First-principles data

AlCl on Al-terminated NiAl(100) was studied in detailed balance with unit sticking on RPBE//rev-vdW-DF2 (remark: the same calculation in rev-vdW-DF2 missed its lab check on binding energies), where its log10 of the desorption rate constant in s⁻¹ (200 °C) equals -9.8, its log10 of the desorption rate constant in s⁻¹ (300 °C) equals -5.3 and its log10 of the desorption rate constant in s⁻¹ (400 °C) equals -2.2.

Within detailed balance with unit sticking on optB88-vdW//rev-vdW-DF2, the CH4/Rh(100) adsorption system (remark: the same calculation in rev-vdW-DF2 missed its lab check on binding energies) is found to have a log10 of the desorption rate constant in s⁻¹ (200 °C) of 10.6, a log10 of the desorption rate constant in s⁻¹ (300 °C) of 10.8 and a log10 of the desorption rate constant in s⁻¹ (400 °C) of 10.9.

Within detailed balance with unit sticking on optB88-vdW//rev-vdW-DF2, SiF4 on Si-terminated Mo5Si3(110) (remark: the same calculation in rev-vdW-DF2 missed its lab check on binding energies) is found to have a log10 of the desorption rate constant in s⁻¹ (200 °C) of 12.1, a log10 of the desorption rate constant in s⁻¹ (300 °C) of 12.4 and a log10 of the desorption rate constant in s⁻¹ (400 °C) of 12.7.

CH3NCH2* on Co/Si-terminated CoSi2(110) was studied in detailed balance with unit sticking on optB88-vdW//rev-vdW-DF2 (remark: the same calculation in rev-vdW-DF2 missed its lab check on binding energies), where its log10 of the desorption rate constant in s⁻¹ (200 °C) equals -2.7, its log10 of the desorption rate constant in s⁻¹ (300 °C) equals 0.8 and its log10 of the desorption rate constant in s⁻¹ (400 °C) equals 3.2.

Within detailed balance with unit sticking on optB88-vdW//rev-vdW-DF2, AlCp adsorbed on Al/Cu-terminated η2-CuAl(001) (axes b < c < a) (remark: the same calculation in rev-vdW-DF2 missed its lab check on binding energies) is found to have a log10 of the desorption rate constant in s⁻¹ (200 °C) of 2.0, a log10 of the desorption rate constant in s⁻¹ (300 °C) of 4.3 and a log10 of the desorption rate constant in s⁻¹ (400 °C) of 5.9.

Within detailed balance with unit sticking on optB88-vdW//rev-vdW-DF2, HCHO on Al-terminated Ni2Al3(10-11) (remark: the same calculation in rev-vdW-DF2 missed its lab check on binding energies) is found to have a log10 of the desorption rate constant in s⁻¹ (200 °C) of -10.4, a log10 of the desorption rate constant in s⁻¹ (300 °C) of -5.6 and a log10 of the desorption rate constant in s⁻¹ (400 °C) of -2.2.

Ti(CH3)Cl3 on Al-terminated Al3Ti(110) was studied in detailed balance with unit sticking on optB88-vdW//rev-vdW-DF2 (remark: the same calculation in rev-vdW-DF2 missed its lab check on binding energies), where its log10 of the desorption rate constant in s⁻¹ (200 °C) equals -4.5, its log10 of the desorption rate constant in s⁻¹ (300 °C) equals -0.5 and its log10 of the desorption rate constant in s⁻¹ (400 °C) equals 2.3.

Within detailed balance with unit sticking on optB88-vdW//rev-vdW-DF2, Ni(dmap)2 adsorbed on Ni/Si-terminated NiSi(010) (axes b < a < c) (dmap: 1-dimethylamino-2-propoxide) (remark: the same calculation in rev-vdW-DF2 missed its lab check on binding energies; some starts fell apart, so it may be short-lived) is found to have a log10 of the desorption rate constant in s⁻¹ (200 °C) of -22.5, a log10 of the desorption rate constant in s⁻¹ (300 °C) of -15.5 and a log10 of the desorption rate constant in s⁻¹ (400 °C) of -10.6.

Al(MeCp)(CH3)2 adsorbed on Al-terminated D023-ZrAl3(110) was studied in detailed balance with unit sticking on rev-vdW-DF2 (remark: this method missed its lab check on binding energies; some starts fell apart, so it may be short-lived), where its log10 of the desorption rate constant in s⁻¹ (200 °C) equals 3.2, its log10 of the desorption rate constant in s⁻¹ (300 °C) equals 6.0 and its log10 of the desorption rate constant in s⁻¹ (400 °C) equals 7.9.